Computed values

At the at 10600 nm, r2SCAN carried to HSE06's gap by Miller's rule level, Li2SiTe4Zn (space group I-42m) (wavelength: 10600) shows a largest effective nonlinear optical coefficient d_eff under phase matching at 10600 nm of 19.88 pm/V, a phase-matched second-harmonic figure of merit d_eff²/n³ at a fundamental wavelength of 10600 nm of 27.582 pm²/V², a Kurtz–Perry effective NLO coefficient dKP at a fundamental wavelength of 10600 nm of 16.86 pm/V and a largest second-harmonic d coefficient for all-parallel polarisations at a fundamental wavelength of 10600 nm of 23.04 pm/V.
According to at 10600 nm, r2SCAN carried to HSE06's gap by Miller's rule, KPdRbTe2 (space group Imm2) (wavelength: 10600) has a largest effective nonlinear optical coefficient d_eff under phase matching at 10600 nm of 0.87 pm/V, a phase-matched second-harmonic figure of merit d_eff²/n³ at a fundamental wavelength of 10600 nm of 0.07 pm²/V², a Kurtz–Perry effective NLO coefficient dKP at a fundamental wavelength of 10600 nm of 1.69 pm/V and a largest second-harmonic d coefficient for all-parallel polarisations at a fundamental wavelength of 10600 nm of 2.76 pm/V.